Simulation summary

We ran r2SCAN on triclinic Ba₂P₂TeO₉ (P1̄, triclinic) and found that its total magnetic moment per atom is 0.0 μ_B/atom.
When orthorhombic Sc₂Cu₃ (Cmcm, orthorhombic) is calculated with r2SCAN, the total magnetic moment per atom is 0.0 μ_B/atom.
We ran PBEsol on Zr4BN3 (Pm-3m) and found that its total magnetic moment per atom is 0.0 μ_B/atom.
We ran r²SCAN+rVV10 on trigonal CaMg₂P₂ (P3̄m1, trigonal) and found that its total magnetic moment per atom is 0.0 μ_B/atom.